Crystal; Space group; System; Method; Remark; Formation energy E_f [eV]
VSe2; P-3m1, trigonal; neutral v(V) center, Se-rich environment, 24 atoms per supercell; MACE-MPA-0 (machine-learned potential); doubtful: it includes the strain energy of another functional's geometry; 1.0
Pt3TeSe5; P3m1, trigonal; neutral V(Pt) center (site 2 of 3), 36 atoms per supercell, pure elements as reference; PBE+D3(BJ); -; 2.1
hexagonal GeSb2Te4; -; neutral Sb(Te) center (next to 3 Ge and 3 Te), 28 atoms per supercell, pure elements as reference; DFT-PBE; -; 0.3
ordered LiTa0.5Nb0.5O3; R3, rhombohedral; neutral Nb(Ta) center, 40 atoms per supercell, pure elements as reference; AM05; doubtful: it includes the strain energy of another functional's geometry; 0.6